Calculated properties

DFT-r2SCAN gives Y₁₅LaO₂₄ (space group C2) a highest LO frequency of the IR-active modes of 616 cm⁻¹.
r2SCAN and r2SCAN+rVV10 predicts that C₅H₈LiNO₄ (space group P1) has a highest LO frequency of the IR-active modes of 3240 cm⁻¹.
r2SCAN+rVV10 and HSE06 predicts that C₁₈H₁₆MnN₅O₄ (space group P1̄) has a highest LO frequency of the IR-active modes of 3197 cm⁻¹.
DFT-r2SCAN gives SnZr₂Ca₃N₆ (space group C2/m) a highest LO frequency of the IR-active modes of 616 cm⁻¹.